Computed values

At the r2SCAN level, Hf4ZnC2As (P-6m2) shows an enthalpy of formation of -0.84 eV atom⁻¹.
At the r2SCAN level, monoclinic AgNiS3Ti (No. 11) shows an enthalpy of formation of -0.83 eV atom⁻¹.
At the r2SCAN level, rhombohedral CLa8N3O4 (No. 166) shows an enthalpy of formation of -2.20 eV atom⁻¹.
At the r2SCAN+rVV10 level, monoclinic C10H4Br2N4S4 (No. 14) shows an enthalpy of formation of 0.22 eV atom⁻¹.
At the r2SCAN+U level, monoclinic CuO6PdY2 (No. 14) shows an enthalpy of formation of -2.35 eV atom⁻¹.
According to r2SCAN+rVV10, rhombohedral K4LaNp3S8 (No. 166) has an enthalpy of formation of -2.01 eV atom⁻¹.
At the r2SCAN+rVV10 level, RbGdCuSe3 (Cmcm) shows an enthalpy of formation of -1.36 eV atom⁻¹.
At the r2SCAN level, tetragonal Cr2VW3 (No. 123) shows an enthalpy of formation of 0.06 eV atom⁻¹.
According to r2SCAN, PbAlTeO6 (P-31c) has an enthalpy of formation of -1.71 eV atom⁻¹.
At the r2SCAN level, trigonal Ca2In6Rh (No. 164) shows an enthalpy of formation of -0.45 eV atom⁻¹.
At the r2SCAN level, CaLa6Co2 (Immm) shows an enthalpy of formation of 0.02 eV atom⁻¹.
According to r2SCAN, tetragonal Al2CaZn2 (No. 129) has an enthalpy of formation of -0.29 eV atom⁻¹.
According to r2SCAN+U, Ba2Fe2O5 (P4/mmm) has an enthalpy of formation of -2.32 eV atom⁻¹.
According to r2SCAN+rVV10, CsCaHCl2 (P4/mmm) has an enthalpy of formation of -1.98 eV atom⁻¹.
At the r2SCAN level, BaAu4Si (Cmcm) shows an enthalpy of formation of -0.43 eV atom⁻¹.
At the r2SCAN level, rhombohedral Ni2SeY2 (No. 166) shows an enthalpy of formation of -1.06 eV atom⁻¹.
According to r2SCAN+rVV10, Ba2PdAuBi2 (P-6m2) has an enthalpy of formation of -0.88 eV atom⁻¹.
According to r2SCAN, cubic AlNiPd2 (No. 225) has an enthalpy of formation of -0.53 eV atom⁻¹.
At the r2SCAN level, URhSn (P-62m) shows an enthalpy of formation of -0.65 eV atom⁻¹.
At the r2SCAN+U+rVV10 level, trigonal Cl6ScTlV (No. 163) shows an enthalpy of formation of -1.87 eV atom⁻¹.
According to r2SCAN+rVV10, monoclinic Ca2PuSe4Sr (No. 10) has an enthalpy of formation of -2.20 eV atom⁻¹.
At the r2SCAN level, cubic Fe2GaSi (No. 221) shows an enthalpy of formation of -0.05 eV atom⁻¹.
According to r2SCAN, Ni2Pd3 (C2/c) has an enthalpy of formation of 0.03 eV atom⁻¹.
At the r2SCAN level, orthorhombic Pt3Sr2Zn4 (No. 64) shows an enthalpy of formation of -0.65 eV atom⁻¹.